Crystal	Symmetry	System	Theory	Remark	Substitution energy [eV]
Ga3AlAs4	P-4m2	Si substituting for Ga (site 2 of 2), under +1% of biaxial strain in the (001) plane, 1 in 12	r²SCAN+rVV10	doubtful: it includes the strain energy of another functional's geometry	1.64
zinc-blende GaN	F-43m	Si substituting for Ga, 1 in 16	SCAN	doubtful: it includes the strain energy of another functional's geometry	0.12
HfZrSi2O8	I-4m2	Bi substituting for Si (site 1 of 2), 1 in 6	DFT (PBEsol)	doubtful	8.91
ordered Ta0.5Nb0.5N	P-6, #174	O_N, 1 in 18	r2SCAN meta-GGA	doubtful: it includes the strain energy of another functional's geometry	-0.93
AlCo	P-6m2	Fe substituting for Co, 1 in 18	DFT (PBEsol)	-	0.36
willemite-II Si3N4	I-43d	V substituting for Si, 1 in 12	SevenNet-0 (machine-learned potential)	-	1.74
AgPAsI	Pmm2	Si substituting for As, 1 in 8	DFT (PBEsol)	-	0.46
Hf2CN	P-1	Mo substituting for Hf (next to 2 C and 4 N), 1 in 16	DFT-LDA	doubtful: it includes the strain energy of another functional's geometry	2.91
cubic perovskite SrTiO3	-	N_O, 1 in 24	r²SCAN+D3(BJ)-ATM	-	5.59
2H-SiC	P63mc	As substituting for C, 1 in 24	r2SCAN meta-GGA	-	4.91
NiCo2SiGe	P-6m2, #187	Fe_Ni, under +1.5% of biaxial strain in the (0001) plane (on the ordered crystal's own axes), 1 in 6	MACE-MPA-0 (machine-learned potential)	-	0.31
LaPd2Ge2	I4/mmm, #139	Ba_La, 1 in 5	rVV10	doubtful: it includes the strain energy of another functional's geometry	0.98